DFT results

formula & space group & case & functional & result & experiment \\
\hline
NaNbO₂ (sodium niobium oxide) & P6₃/mmc & - & r2SCAN & static dielectric constant 11 & - \\
CsAl₂OF₅ & I4₁md & - & HSE06 & calculated least direct gap 7.07 eV; density 4.18 g/cm³ & - \\
SrBO₂(ClO₂) & Cm & - & r2SCAN & magnetic moment 0.0 μB per atom & - \\
LiIn2PS2 & I-4m2 & - & r2SCAN+rVV10 & volume 23 Å³ per atom & - \\
ScRh2In & Fm-3m & - & r2SCAN & formation energy -0.9 eV per atom & - \\
Sr-Ag-Al compound SrAgAl & P2₁3 & - & isotropic Eliashberg theory in r2SCAN & superconducting temperature by isotropic Eliashberg theory in r2SCAN 0.0 K & - \\
cubic BaZrO3 & Pm-3m & - & HSE06+D3 & formation energy -3.5 eV per atom & formation enthalpy = -1779.4 kJ/mol, or -3.6884 eV/atom \\
Ba₂AcN₂ (barium actinium nitride) & P3̄m1 & - & PBEsol & phonon-limited resistivity at 300 K 106 μΩ cm & - \\
LaOsI (lanthanum osmium iodide) & P3̄m1 & - & r2SCAN+rVV10 & volume 32 Å³ per atom & - \\
PdAgPb4 & I422 & - & r2SCAN & volume 25 Å³ per atom & - \\
In₃AsSe₃ & P3m1 & - & r2SCAN+rVV10 & calculated band gap 0.0 eV & - \\
Zn₄TeS₃ & I4̄2m & no spin & r2SCAN & formation energy -0.8 eV per atom & - \\
Cs₂Ag₃BH₄ & R3m & - & r2SCAN+rVV10 & formation energy -0.2 eV per atom & - \\
CuSn3As4 & P-43m & - & r2SCAN+rVV10 & calculated band gap 0.0 eV & - \\
Rh-Ir-Al compound RhIrAl₂ & P4/mmm & - & r2SCAN & phonon-limited resistivity at 300 K along the best direction in r2SCAN 5.22 μΩ cm; ratio of the highest to the lowest resistivity by direction in r2SCAN 1.04; phonon-limited resistivity at 77 K by Ziman's formula in r2SCAN 0.67 μΩ cm; rise of the phonon-limited resistivity with temperature at 300 K in r2SCAN 0.39 % per K; Drude lifetime of the electrons at 300 K in r2SCAN 45.1 fs; plasma energy in r2SCAN 4.53 eV & - \\
Na-Ca-In compound Na₄CaIn₂ & C2/m & - & r2SCAN & volume 29 Å³ per atom & - \\
SbO₂F & Cc & - & HSE06 & calculated least direct gap 3.33 eV & - \\
NaLiTe & F-43m & - & HSE06 & calculated least direct gap 3.35 eV & - \\
Na₂ZnGeS₄ & C2/c & - & r2SCAN & magnetic moment 0.0 μB per atom & - \\
Sr-Sn compound SrSn₃ & R3̄m & - & r2SCAN & root-mean-square Fermi velocity 5.68 10⁵ m/s; ratio of the middle to the lowest plasma frequency 1.0 & - \\
Zr₅Ir₃N (zirconium iridium nitride) & P6₃/mcm & - & r2SCAN & density 11.27 g/cm³; energy above competing phases 40 meV/atom; cohesive energy 7.18 eV/atom; states at Fermi level 0.72 per eV per atom & - \\
melilite-type La₂Be₂GeO₇ & - & - & r2SCAN & magnetic moment 0.0 μB per atom & - \\
K3Sb & P63/mmc & - & r2SCAN+rVV10, averaged at 300 K & mean hole mass 4.24 mₑ & - \\
LiSr₂ReN₄ (lithium strontium rhenium nitride) & I4̄ & - & PBE & calculated least direct gap 2.23 eV & - \\
LuAuO₂ (lutetium gold oxide) & R3̄m & - & r2SCAN & electronic permittivity 5.45; lowest optical vibration at Γ 80 cm⁻¹; highest vibration at Γ, with the longitudinal shift 667 cm⁻¹ & - \\
NaMo6Se8 & R-3 & - & r2SCAN, from the Fermi surface & mean plasma frequency 1.35 eV & - \\
KNbN₂ (potassium niobium nitride) & R3̄m & - & r2SCAN+rVV10 & calculated band gap 1.2 eV & - \\
ZnSb2O4 & P42/mbc & - & r2SCAN+rVV10 & formation energy -1.5 eV per atom & - \\
CuIn₂Se₄ (copper indium selenide) & I4̄ & - & r2SCAN+rVV10 & density 5.61 g/cm³; energy above competing phases 52 meV/atom; cohesive energy 3.39 eV/atom; states at Fermi level 0.68 per eV per atom & - \\
Ni₃In₂S₂ shandite & - & - & PBEsol & phonon-limited resistivity at 300 K along the best direction 26.42 μΩ cm; ratio of the highest to the lowest resistivity by direction 1.88; phonon-limited resistivity at 77 K by Ziman's formula 4.58 μΩ cm; rise of the phonon-limited resistivity with temperature at 300 K 0.38 % per K; Drude lifetime of the electrons at 300 K 16.6 fs; plasma energy in PBEsol 3.07 eV & - \\
Na₂BaCu₃P₃ (sodium barium copper phosphide) & P6̄m2 & - & r2SCAN+rVV10, for the best-conducting or the mean polarisation & energy of the lowest plasmon for the best-conducting or the mean polarisation 12.68 eV & - \\
SrCaAs2 & P-62m & - & DD-RSH-CAM with spin-orbit coupling & calculated excess of the least direct gap over the band gap by DD-RSH-CAM 0.90 eV & - \\